DFT results

We ran PBEsol on BaP4 (P21/c) and found that its volume is 27 Å³ per atom. We ran PET-OMat-S (machine-learned potential) on La$_{5}$YAu$_{4}$In$_{2}$ (I4mm, no. 107) (using the La$_{5}$YAu$_{4}$Ag$_{2}$ cell parameters) (remark: without LO-TO splitting) and found that its highest zone-center phonon frequency is 149 cm⁻¹.